Hf$_2$TiIr$_2$In$_3$ [Amm2]
functional: r2SCAN meta-GGA
mean Bader basin volume V$_{Bader}$ of Hf: 13.9 Å³
mean Bader basin volume V$_{Bader}$ of Ti: 10.8 Å³
mean Bader basin volume V$_{Bader}$ of Ir: 23.8 Å³
mean Bader basin volume V$_{Bader}$ of In: 22.1 Å³

Sc2PdZn [Fm-3m]
functional: r2SCAN meta-GGA
interband contribution to ε$_2$ at 3 eV: 8.4
interband contribution to ε$_2$ at 5 eV: 9.2

Mg$_3$Sc$_4$S$_8$ [C2/m]
functional: r2SCAN meta-GGA
reflectivity (450 nm): 18 %
reflectivity (550 nm): 11 %
reflectivity (633 nm): 8 %
reflectivity (650 nm): 8 %

Sc2Si [Pnma]
functional: r2SCAN meta-GGA
minimum Sc–Si interatomic distance: 2.71 Å

PrSCl [P2$_1$/c]
functional: r²SCAN+rVV10
density-of-states mass of conduction electrons: 1.2 m₀
effective conduction band density of states (300 K): 3.1e+19 cm⁻³
energy separation between the two lowest conduction bands: 0.07 eV
m$_h$*: 1.1 m₀
valence-band density-of-states effective mass: 4.6 m₀
effective DOS N$_v$ (T = 300 K): 2.5e+20 cm⁻³

KCd(NO$_2$)$_3$ [R3]
functional: r2SCAN meta-GGA
K 3p electron count per atom (filled states): 6.0
occupied K 3p band centre relative to the VBM: -12.61 eV
Cd 4d electron count per atom (filled states): 10
occupied Cd 4d band centre relative to the VBM: -6.88 eV
N 2p electron count per atom (filled states): 2.6
occupied N 2p band centre relative to the VBM: -6.76 eV

NbMo4Ir5 [P4/mmm]
functional: r2SCAN meta-GGA
resistivity × MFP, worst axis: 13.2 ×10⁻¹⁶ Ω m²

Ca$_2$NiRh$_4$As$_3$ [P$\bar{4}$m2]
functional: r2SCAN meta-GGA
absolute value of eQV_zz/h at the nickel nucleus: 6.72 MHz
highest zero-field quadrupole resonance frequency of the Ni nuclei: 3.36 MHz

Ba$_2$CdNpO$_6$ [P2$_1$/c]
functional: r²SCAN shifted to the HSE06 gap
refractive index n along [010] at λ = 589 nm: 2.12
n (λ = 589 nm, E nearly ⊥ ab): 2.13
real part of the refractive index at 589 nm with the electric field 9° off the a axis: 2.14

Ca$_3$Pd$_5$Zn$_6$ [Pmmn]
functional: r2SCAN meta-GGA
resistivity × MFP, worst axis: 24.3 ×10⁻¹⁶ Ω m²

CdMnS2 [P3m1]
functional: r²SCAN shifted to the HSE06 gap
long-wavelength index of refraction: 2.27
high-frequency relative permittivity: 5.18
refractive index n (λ = 589 nm): 2.40
Δn (long-wavelength limit): 0.038
birefringence at 589 nm: 0.047
V$_d$: 12

Bi$_4$Te$_3$S$_3$ [R3m]
functional: r²SCAN+rVV10
mean atomic volume: 30 Å3/atom